crystal  space group  system  theory  remark  result  lab value
hexagonal PtAu intermetallic  P-6m2, #187  (11-20) facet, film thickness 9.7 Å  PBEsol  -  work function 5.26 eV  -
tetragonal barium calcium lead oxide Ba2CaPbO  P4/mmm, #123  -  WC  -  DOS near E_F (about ±0.4 eV) 0.263 states/eV per atom  -
trigonal InAl2NP2 (11-20) surface  P3m1, #156  film thickness 5.6 Å  PBEsol+D3(BJ)  -  ionization potential (IP) 5.15 eV  -
InGa2P3  P63mc  -  PBEsol  -  calculated widest gap in the density of states around E_F 0.874 eV; calculated energy gap between occupied and unoccupied states 0.874 eV  -
orthorhombic ZrGeO4 (010) surface  Cmmm, #65  film thickness 10.1 Å  PBE  -  surface energy γ 1.09 J/m2  -
rhombohedral BaTiO3  -  -  PBE  -  cell parameter a 5.748 Å; c-axis length 7.097 Å; mass density 5.720 g/cm3; ⟨d_NN⟩ 2.058 Å; average nearest-neighbor distance around Ba (CN = 12) 2.885 Å  a = 5.656, c = 6.951 Å (rhombohedral, hexagonal axes); BaTiO3 (tetragonal, P4mm): density = 5.9988 g/cm³ (single crystal, 298 K)
monoclinic BiSb3Se2Te4 (010) surface  Cm, #8  film thickness 6.3 Å  PBE  -  ionization potential (IP) 4.46 eV  -
rhombohedral lithium indium oxide LiInO2 (11-20) surface  R-3m, #166  film thickness 4.8 Å  PBEsol  -  ionization potential (IP) 5.11 eV  -
GeSiO4  P21  (100) surface, 8.8 Å film  PBE  -  ionization potential (IP) 7.13 eV  -
monoclinic MgScIn5HfO12  C2, #5  -  PBE  doubtful  hole effective mass m_h* harmonically averaged over directions 4.308 m_0  -
ScInN2  R-3m  -  HSEsol  -  calculated minimum direct band gap 3.427 eV  -
cubic cesium sodium fluoride CsNaF3  Pm-3m, #221  -  PET-MAD-S 1.6 (machine-learned potential)  -  formation energy per atom -2.30 eV atom⁻¹  -
orthorhombic hafnium molybdenum silicide HfMoSi (001) surface  Pnma, #62  film thickness 12.3 Å  PBE  -  ⟨d_NN⟩ 2.583 Å; film thickness measured between the outermost atomic centers 10.64 Å; minimum interatomic distance 2.489 Å  -
orthorhombic PtSi (001) surface  -  film thickness 14.8 Å  r²SCAN  -  DOS near E_F (about ±0.2 eV) 0.307 states/eV per atom  -
ReSi  P213  -  PBE  -  DOS near E_F (about ±0.4 eV) 0.603 states/eV per atom  -
hexagonal ordered Ta0.5Nb0.5N  P-6m2, #187  -  PET-OMAD-S (machine-learned potential)  -  C44 184.1 GPa; Poisson's ratio (Voigt–Reuss–Hill average) 0.238; longitudinal wave speed c_L in a polycrystal 6.927 km/s; polycrystalline transverse sound velocity 4.060 km/s; Debye temperature Θ_D from the average sound velocity 609.1 K  -
tetragonal ordered Sn0.5Si0.25Ge0.25C  P-4m2, #115  -  HSE06@PBE  -  calculated widest gap in the density of states around E_F 1.994 eV; calculated energy gap between occupied and unoccupied states 1.994 eV  -
Sc4AlInN6  C2/m  (010) surface, 4.7 Å film  r²SCAN  -  work function 3.12 eV  -
tetragonal vanadium niobium oxide VNbO4 (110) surface  I4_1md, #109  film thickness 4.7 Å  HSE06  doubtful: this k-mesh is coarse for a metal  EA 4.13 eV  -
tetragonal barium cobalt arsenide BaCo2As2 (101) surface  I4/mmm, #139  film thickness 3.7 Å  r2SCAN+rVV10  doubtful  net magnetization 0.62 μ_B/atom  -
orthorhombic niobium tungsten molybdenum sulfide NbWMo2S8  Pmm2, #25  neutral Nb(Mo) (site 1 of 2), 24-atom simulation cell  GFN1-xTB (tight binding)  -  DOS near E_F (about ±0.4 eV) 0.483 states/eV per atom  -
W2Mo  Cmmm  (010) surface, 9.5 Å film  EAM (force field)  -  surface energy γ 2.68 J/m2  -
tetragonal FeYAsS (100) surface  P4/nmm, #129  film thickness 6.7 Å  PBE  -  net magnetization 0.54 μ_B/atom  -
tetragonal ordered PbTe0.5Se0.5  P4/mmm, #123  -  revPBE  -  volume 33.6 Å^3/atom  -
In2Al3P2As3  R3m  (11-20) surface, 6.1 Å film  LDA  -  calculated minimum direct band gap 0.452 eV  -
monoclinic NiCuSe2S2 (110) surface  P2/m, #10  film thickness 11.6 Å  PBEsol  -  DOS near E_F (about ±0.2 eV) 0.591 states/eV per atom  -
trigonal AgCu intermetallic  P3m1, #156  (11-20) facet, film thickness 8.2 Å  LDA  doubtful: it includes the strain energy of another functional's geometry  surface energy γ 1.38 J/m2  -
Ga3NAs2  I-4m2  (100) surface, 5.7 Å film  RPBE  -  work function 4.38 eV  -
orthorhombic FePd3 intermetallic  Pmmm, #47  (110) facet, film thickness 8.9 Å  PBE  -  work function 4.90 eV  -
cubic ScGa intermetallic  Pm-3m, #221  (110) facet, film thickness 4.7 Å  r²SCAN  doubtful: it includes the strain energy of another functional's geometry  surface energy γ 1.24 J/m2  -
rutile HfO2 (001) surface  -  film thickness 14.6 Å  vdW-DF-C09  -  EA 1.93 eV  HfO2 (phase not stated): electron affinity = 2.7 eV
orthorhombic ordered Si0.5Ge0.5  Iba2, #45  Sn(Ge), site fraction 1/16  PBE  -  DOS near E_F (about ±0.4 eV) 0.159 states/eV per atom  -